wurtzite aluminium nitride, Hf substituting for Al paired with Li substituting for Al (Hf(Al)–Li(Al)), charge +1, spin 1, about Cs symmetry, nucleus: Al with 4 N at 1.87 to 1.89 Å, 1.89 Å from the atom with the most spin, mean of 2 alike, the higher in isotropic coupling's size of 2 such
functional: PBEsol on HSE06 geometries
²⁷Al quadrupolar coupling constant: 3.12 MHz
integrated spin magnetization in the atom's Voronoi volume: 0.000 electrons

tetragonal (P4mm) BaTiO3(001) sandwiched between short-circuited Pt(001) electrodes, N = 17 cation planes, BaO-terminated, fcc Pt with the film's in-plane lattice constant, sharp-interface single-domain model, Sr on all terminal cation sites of the top interface, P oriented from the bottom interface toward the top
functional: PBEsol with a finer k-mesh on r²SCAN+rVV10 geometries
remark: the same calculation in HSE06 missed its lab check
electron Schottky barrier height with polarization pointing away from the interface: 0.55 eV
electron barrier Φe at the interface with positive bound polarization charge: 0.47 eV
Φp (P pointing away from the interface): 1.28 eV
Φp (P pointing toward the interface): 1.35 eV